- the reaction SiCl2OCH(CH3)2* → SiClOCH(CH3)2* + Cl* on Si-terminated C54-TiSi2(111): r²SCAN+rVV10//rev-vdW-DF2 (remark: not checked against measurements) ΔE of reaction with adsorbates at infinite separation 0.35 eV
- clean Ge(001)-(2×1), reaction Al (second layer) + Ge (top layer) → Al (top layer) + Ge (second layer) (direct exchange between the top two layers; the two bonded atoms swap places directly, with no adatom or vacancy to help), 2.56 nm² cell: r²SCAN+rVV10 (remark: not checked against measurements) net energy change on reaction, ΔE -0.38 eV
- fluorosilicate glass (SiOF) with 7 atomic percent fluorine (model composition Si36F8O68), reaction Si-O + HCl → Si-Cl + H-O of one molecule with one Si-O bond, at one 1.62 Å bond picked as typical, with the attacked Si bonded to 4 O, and the leaving O to 2 Si at an angle of 142° to the bond: r²SCAN on r²SCAN+rVV10 geometries (remark: the same calculation in r2SCAN+rVV10 missed its lab check on reaction energies; the glass is a bond-switching model) reaction energy relative to the gas-phase molecule and the pristine glass (negative = exothermic) 1.26 eV
- loss of the N(CH3)2 ligand from Al(N(CH3)2)F2* to form AlF2* and N(CH3)2* on the Al-terminated (110) surface of Al3Ta: optB88-vdW//rev-vdW-DF2 (remark: this method puts whole depositions too far uphill) ΔE of reaction with adsorbates at infinite separation 0.77 eV
- hydroxylated m-ZrO2(-111) with 4.5 bridging OH/nm², reaction BuSH → SBu* + H* (by S-H scission; BuSH = butanethiol), 1.33 nm² cell: HSE06-D3(BJ)//r²SCAN+rVV10 (remark: not checked against measurements) ΔE_r for forming the adsorbed products from the non-interacting reactants, with the surface annealed -1.59 eV
- the reaction SiIN(C(CH3)(NCH3))(CH3)* → Me-amd* + SiI* on Si-terminated MnP-type RhSi(011) (axes b < a < c), Me-amd: N,N'-dimethylacetamidinate: RPBE//rev-vdW-DF2 (remark: not checked against measurements) ΔE of reaction with adsorbates at infinite separation -0.01 eV
- surface reaction MoO(NH3)Cl(ads) → MoO(NH2)Cl(ads) + H(ads) on the Mo/N-terminated (001) plane of β-Mo2N: r²SCAN+rVV10//rev-vdW-DF2 (remark: this method puts whole depositions too far uphill) ΔE of reaction with adsorbates at infinite separation -0.50 eV
- amorphous HfO2 with 6.7 OH per nm², reaction HfCl4 → HfCl3* + Cl* at a full inhibitor layer of acetic acid (bound by AcOH + OH* → C2H3O2* + H2O; 6.7 per nm²), less one molecule per cell,, 1.19 nm² cell: r²SCAN+rVV10 (remark: not checked against measurements; one patch of a glass that a learned potential made) E(adsorbed products) − E(separated reactants) -0.55 eV
- the reaction Al(CH3CH(CH2)CH3)Cl* → AlCl* + CH3CH(CH2)CH3* on Al-terminated γ-TiAl(110): RPBE//rev-vdW-DF2 (remark: this method puts whole depositions too far uphill) ΔE of reaction with adsorbates at infinite separation 0.26 eV
- bare Ru(0001) slab, reaction HfCl4 → HfCl3* + Cl* at a full inhibitor layer of methanethiol (bound by MeSH → CH3S* + ½ H2; 6.3 per nm²), less one molecule per cell,, 1.57 nm² cell: rev-vdW-DF2//r²SCAN+rVV10 (remark: not checked against measurements; the inhibitors move aside, over an unknown barrier) E(adsorbed products) − E(separated reactants) -1.40 eV
- a-SiO2 with an OH site density of 4.1 sites/nm², reaction O-H* + Ru(tmm)(CO)3 → O-Ru(CO)3(tmm·H)* (Ru(tmm)(CO)3 = tricarbonyl(trimethylenemethane)ruthenium) at a full inhibitor layer of tris(dimethylamino)(methyl)silane (bound by SiMe(NMe2)3 + H* → SiC5H15N2* + C2H7N; 1.4 per nm²), 1.45 nm² cell: r²SCAN+rVV10 (remark: not checked against measurements; one patch of a glass that a learned potential made; the slab has a lower form) E(adsorbed products) − E(separated reactants) -0.25 eV
- reaction AlH2(acac)* → AlH(acac)* + H* on Al/Ni-terminated NiAl(110), acac: acetylacetonate: RPBE//rev-vdW-DF2 (remark: this method puts whole depositions too far uphill) ΔE of reaction with adsorbates at infinite separation -0.11 eV
- amorphous SiBCN with 8% H (modelled as Si28B24N54C8H10), reaction Si-N + NH3 → Si-NH2 + H-N of one molecule with one Si-N bond, at one 1.84 Å bond picked for a low transition state and for a low product, with the attacked Si bonded to 4 N, and the leaving N to 3 Si at angles of 108° and 129° to the bond: rev-vdW-DF2 on r²SCAN+rVV10 geometries (remark: the same calculation in r2SCAN+rVV10 missed its lab check on reaction energies; the glass is a bond-switching model; this glass's gap and easiest reactions may be those of defects) reaction energy relative to the gas-phase molecule and the pristine glass (negative = exothermic) -1.41 eV
- the reaction Hf(NH3)Cl2* → Hf(NH2)Cl2* + H* on Hf/N-terminated HfN(100): rev-vdW-DF2 (remark: this method puts whole depositions too far uphill; the program warned about an electronic state) ΔE of reaction with adsorbates at infinite separation -0.90 eV
- bare W(110) slab, reaction MoOCl4 → MoOCl3* + Cl*, 1.13 nm² cell: optB88-vdW//r²SCAN+rVV10 (remark: not checked against measurements) ΔE_r for forming the adsorbed products from the non-interacting reactants, with the surface annealed -6.55 eV
- the reaction SiCl3* → SiCl2* + Cl* on Si-terminated hexagonal MoSi2(10-11): rev-vdW-DF2 (remark: not checked against measurements) ΔE of reaction with adsorbates at infinite separation -0.86 eV
- reaction Co(iPr-amd)* + H* → Co* + HiPr-amd* on Si-terminated CoSi2(111), HiPr-amd: N,N'-diisopropylacetamidine, iPr-amd: N,N'-diisopropylacetamidinate: RPBE//rev-vdW-DF2 (remark: this method puts whole depositions too far uphill) ΔE of reaction with adsorbates at infinite separation 0.49 eV
- silicon (amorphous, hydrogenated, 10 at.% H, cell formula H12Si108), reaction Si-Si + NH3 → Si-NH2 + H-Si of one molecule with one Si-Si bond, at one 2.48 Å bond picked for a low transition state, with the attacked Si bonded to 1 H and 3 Si, and the leaving Si to 4 Si at angles of 101°, 118° and 126° to the bond: r²SCAN+rVV10 (remark: this method missed its lab check on reaction energies; a learned potential made the glass; some cells of the glass have a lower form) reaction energy relative to the gas-phase molecule and the pristine glass (negative = exothermic) -0.60 eV
- the reaction BHN(CH3)2* → N(CH3)2* + BH* on Mo(321): RPBE//rev-vdW-DF2 (remark: not checked against measurements) ΔE of reaction with adsorbates at infinite separation -0.42 eV
- *CH2CC(O)CHCCC + *O → *CHCC(O)CHCCC + *OH on Ir(211): optB88-vdW//rev-vdW-DF2 (remark: not checked against measurements) ΔE of reaction with adsorbates at infinite separation 0.09 eV
- a-Ta2O5 with an OH site density of 4.7 sites/nm², reaction pyridine → C5H5N(H)* (in which the surface's O-H bond parts, with what it took from the surface in brackets), 1.27 nm² cell: ωB97M-V//r²SCAN+rVV10 (remark: not checked against measurements; one patch of a glass that a learned potential made; the product isn't quite the equation's; the slab has a lower form) E(adsorbed products) − E(separated reactants) -1.12 eV
- dissociation of adsorbed AlHCl into adsorbed AlH and Cl on the Al/Rh-terminated RhAl(110) surface: RPBE//rev-vdW-DF2 (remark: this method puts whole depositions too far uphill; a bond is so stretched that an adsorbate may be little more than its pieces) ΔE of reaction with adsorbates at infinite separation 0.93 eV
- dissociation of adsorbed HCN into adsorbed CN and H on the Co/Si-terminated CoSi(100) surface: optB88-vdW//rev-vdW-DF2 (remark: not checked against measurements) ΔE of reaction with adsorbates at infinite separation 0.11 eV
- otherwise clean Si(001)-2×1 in which one Ga atom sits in the nearest like top site that has no bond to the site, reaction Cl* + H* → HCl(g) (recombinative desorption) at neighbouring atoms of two dimers in one row (Si-Cl and Si-H), 2.36 nm² cell: rev-vdW-DF2//r²SCAN+rVV10 (remark: not checked against measurements) reaction energy with products at infinite separation 2.36 eV, reaction energy, final state = products on the surface before desorption 1.99 eV, desorption energy E_des (gaseous product) 0.38 eV